CoCuInSb (P2/m) by SevenNet-0 (machine-learned potential) => bulk modulus 93 GPa
BiPd2Te (P-6m2) by HSE06 => bulk modulus 104 GPa
GaLiGeO4 (I-4) by MACE-MPA-0 (machine-learned potential) => bulk modulus 55 GPa
InGaF6 (R-3) by PBEsol => bulk modulus 28 GPa